Computed values

formula; case; method; remark; result
imidazole adsorbed on hydroxylated monoclinic HfO2(-111), with 2.3 terminal OH and 2.3 bridging OH per nm²; molecular adsorption, coverage 0.76 nm⁻²; r2SCAN+rVV10; -; "shortest bond from adsorbate N to surface Hf 2.33 Å; largest change in C-N bond length on adsorption -0.017 Å"
adsorbed NH2NH on Hf/N-terminated HfN(100); -; rev-vdW-DF2; the program warned about an electronic state; "shortest bond from adsorbate N to surface Hf 2.14 Å; longest N-H bond length within the adsorbate 1.03 Å; N-N bond length within the adsorbate 1.45 Å"